PdCuZn2 (space group P4/mmm, tetragonal) by r²SCAN → magnetic moment 0.00 Bohr magnetons per atom